Simulation summary

When P substituting for Ni at the (110) twin boundary in MnP-type NiSi (1.47 solute atoms per nm²) is calculated with PBEsol (remark: not checked against measurements), the segregation energy from the same sort of site in bulk NiSi (negative if bound) (most stable site) is -0.57 eV.